| Compound | Symmetry | Case | Method | Result |
|---|---|---|---|---|
| Au3SbTe | R3m, No. 160 | 121Sb Mössbauer spectroscopy | r²SCAN+rVV10 | isomeric shift of Sb referred to InSb 0.52 mm/s; nuclear quadrupole coupling constant of antimony -19.24 mm/s; zz component of the Sb electric-field-gradient tensor in its principal axis system 43.9 ×10²¹ V/m²; quadrupole asymmetry parameter for antimony 0.00 |
| RbYZnCl6 | P-31c | - | r²SCAN+rVV10 | mean Bader effective charge QB of Rb 0.89 e; mean Bader effective charge QB of Y 2.19 e; mean Bader effective charge QB of Zn 1.24 e; mean Bader effective charge QB of Cl -0.72 e |
| Mg3Pd2Sn | P4/mmm | - | r2SCAN | zz component of the Pd electric-field-gradient tensor in its principal axis system 2.35 ×10²¹ V/m²; quadrupole asymmetry parameter for palladium 0.00; Pd quadrupolar coupling magnitude 37.5 MHz; highest-frequency Pd NQR line 11.2 MHz; zz component of the Sn electric-field-gradient tensor in its principal axis system -6.02 ×10²¹ V/m²; quadrupole asymmetry parameter for tin 0.00 |
| Ti6Co2N (titanium cobalt nitride) | P21/c, No. 14 | - | r2SCAN | zz component of the Co electric-field-gradient tensor in its principal axis system 2.79 ×10²¹ V/m²; quadrupole asymmetry parameter for cobalt 0.45; Co quadrupolar coupling magnitude 28.4 MHz; highest-frequency Co NQR line 5.95 MHz; zz component of the N electric-field-gradient tensor in its principal axis system -0.53 ×10²¹ V/m²; quadrupole asymmetry parameter for nitrogen 0.46 |